First-principles data

| crystal | case | theory | remark | shortest bond length Cl-Ru (to the surface) [Å] | longest bond length Cl-Ru (to the surface) [Å] | height above the adsorbate-free surface's top heavy atom [Å] |
|---|---|---|---|---|---|---|
| Ru(0001)-p(2×2)-O (θ = 1/4, hcp sites) | Cl atom (bonded to 3 Ru of the surface; one of 2 alike) of reacted Si(nPr)Cl3 (split into C3H7ClSi (on O and Ru) and 2 × Cl (on Ru)), θ = 0.99 nm⁻² | r²SCAN+rVV10 | other products may be lower | 2.46 | 2.54 | 0.8 |